LAK on r2SCAN geometries run on a-InGaZnO₄ (cooling rate 3 K/ps), O atom (bonded to 2 In and 2 Ga; to 1 In, 2 Ga and 1 Zn without the defect; 2.03 Å from the defect) at an O vacancy (charge +2; the missing O was bonded to 3 In; nearest metals In at 2.2 Å, In at 2.3 Å, In at 2.4 Å, Zn at 2.8 Å and Ga at 3.4 Å) (remark: such values missed their lab check; a learned potential made the glass; includes a lasting rearrangement of the glass) finished: ¹⁷O NMR quadrupolar coupling parameter C_Q = 2.91 MHz
ωB97X-D3(BJ) run on homogeneous gas-phase protolytic reaction between AlCl₃ and H₂O₂ producing Al(OOH)Cl₂ and HCl finished: H-Cl distance (new bond, second product) = 1.28 Å, Mayer bond order between the newly bonded H and Cl atoms in the second product = 0.99